First-principles data

Cu2SnSSe2 [Cmc21], (110) surface, 17.6 Å film; optPBE-vdW (remark: doubtful: it includes the strain energy of another functional's geometry); specific surface energy 0.5 J/m²
In3Ga2Te3Se2 [I4/mmm], (100) surface, 8.3 Å film; PBEsol; specific surface energy 0.3 J/m²